Simulation summary

Hf2AlSi2 (Immm), (100) surface, 5.7 Å film; DFT (LDA); density of states within about 0.2 eV of the Fermi level: 0.875 states/eV per atom
ordered PbS0.125Se0.875 (Pmmm), Va_Pb⁰ defect (site 4 of 4), 32-atom supercell; r2SCAN+rVV10 (remark: doubtful: the moment doesn't fit the electron count, so bands are partly filled on this k-mesh); theoretical widest gap near the Fermi level: 0.652 eV; theoretical gap between filled and empty levels: 0.000 eV
ordered Sr0.5Ca0.5Cu2Al3 (P6/mmm); DFT (LDA) (remark: doubtful: it includes the strain energy of another functional's geometry); energy of mixing from SrCu2Al3 and CaCu2Al3 in the P6/mmm structure: 2.694 meV/atom
(001)-oriented PtSeTe surface (P21/m), film 13.6 angstroms in thickness; DFT-HSE06 (remark: doubtful: it includes the strain energy of another functional's geometry); surface energy: 0.72 J/m2
Al4GaInSbAs5 (Cm); GAM (remark: doubtful: the gap is so narrow that the bands may be inverted); hole mass (harmonic mean over directions): 0.105 m_e
(100)-oriented ordered In0.2Ga0.8As0.4Sb0.6 surface (I-4m2), film 8.5 angstroms in thickness; TM; electron affinity: 4.10 eV
(111)-oriented δ-titanium hydride surface, film 12.6 angstroms in thickness; DFT-r2SCAN; distance between the film's outermost nuclei: 11.98 Å; shortest distance between two atoms: 1.893 Å
MnCuGa (P-6m2), (11-20) surface, 8.1 Å film; DFT-r2SCAN; net magnetic moment: 1.22 μB/atom
ZnAuTi4C2 (P-6m2), Si_C defect, 1 in every 8 substituted; r2SCAN+SOC; density of states within about 0.4 eV of the Fermi level: 0.653 states/eV per atom
In4Nb3Hf5 (Cm); DFT-r2SCAN; volume: 20.6 Å³/atom
L12 CrCo3 (Pm-3m); r2SCAN+rVV10; density of states within about 0.4 eV of the Fermi level: 1.117 states/eV per atom
(010)-oriented ordered In0.6Al0.4P surface (C2/m), film 3.7 angstroms in thickness; DFT-HSE06 (remark: doubtful: this k-mesh is coarse for a metal); electron affinity: 4.42 eV
Ga6La (P4/nbm), In_Ga defect (5-fold site), 1 in every 24 substituted; DFT (LDA); density of states within about 0.4 eV of the Fermi level: 0.240 states/eV per atom
Ba3FeRuZnO9 (P3m1); vdW-DF2 (remark: not the ground state); density of states within about 0.4 eV of the Fermi level: 0.469 states/eV per atom; spin polarisation near the Fermi level: 8.98 %; largest spin moment on one atom: 2.144 μB
(100)-oriented PtCaSiGe2 surface (I4mm), film 13.1 angstroms in thickness; DFT-HSE06; theoretical band gap: 0.00 eV
chalcopyrite zinc tin phosphide, Fe_Sn defect, 1 in every 8 substituted; DFT-PBEsol (remark: doubtful: the moment doesn't fit the electron count, so bands are partly filled on this k-mesh); net spin moment of the cell: 1.777 μB; largest spin moment on one atom: 1.424 μB
(010)-oriented VTiZr3N5 surface (Imm2), film 8.9 angstroms in thickness; DFT (LDA) (remark: not the ground state); density of states within about 0.2 eV of the Fermi level: 0.558 states/eV per atom; largest spin moment on one atom: 1.594 μB
(101)-oriented Sn2Pd4La surface (I4/mcm), film 14.6 angstroms in thickness; HISS (remark: doubtful: it includes the strain energy of another functional's geometry); surface energy: 1.21 J/m2
Pt8Cu (I4/mmm); DFT-PBEsol; density of states within about 0.4 eV of the Fermi level: 1.308 states/eV per atom
CuPd3SrB (P6/mmm), Va_Pd⁰ defect, relative to the pure elements, supercell of 36 atoms; DFT-r2SCAN; formation energy: 2.26 eV
θ-CuAl2 (I4/mcm), Mg_Cu defect, 12.5% Mg doping; v2-sregTM (remark: doubtful: the k-mesh, or the interpolation on it, may be too coarse); density of states within about 0.4 eV of the Fermi level: 0.332 states/eV per atom
VTiN (P3m1), Va_Ti⁰ defect, 27-atom supercell; DFT-HSE06; density of states within about 0.4 eV of the Fermi level: 0.291 states/eV per atom
Zn3S2Se (Pm), Va_Zn⁰ defect (site 6 of 6), 24-atom supercell; r2SCAN+rVV10; theoretical widest gap near the Fermi level: 2.429 eV; theoretical gap between filled and empty levels: 0.000 eV
Cs2Ge3Te5 (C2/m), Si_Ge defect (6-fold site), 1 in every 9 substituted; DFT-HSE06 (remark: doubtful); theoretical widest gap near the Fermi level: 0.374 eV; theoretical gap between filled and empty levels: 0.374 eV